Computed values

formula & system & theory & remark & mean polar off-centring of titanium along the a axis [Å] & average Ti polar off-centering along b [Å] & average polar displacement of Ti along c [Å] \\
\hline
Ruddlesden-Popper Sr$_4$Ti$_3$O$_{10}$ with 2 Sr replaced by Ca per 2 formula units & lowest arrangement found, stress-free, space group Pc, the ideal Ruddlesden-Popper cell's axes a ≤ b & DFT-PBEsol & not checked against measurements; the Ruddlesden-Popper cell can't hold tilts that may lower it; includes local shifts around the defects & 0.033 & 0.033 & 0.005 \\